[r2SCAN] Ag4Zn2SnGeS8 (space group P1): mean atomic volume = 22 Å³/atom
[HSE06] Ti3ReAu2 (space group P4/mmm): mean atomic volume = 16 Å³/atom
[PET-MAD-S 1.6 (machine-learned potential)] Mg2La2Pd (space group I4/mmm), under biaxial strain of +1.5% in the (001) plane: mean atomic volume = 27 Å³/atom
[GAM] AgAuInBS4 (space group I-4): mean atomic volume = 21 Å³/atom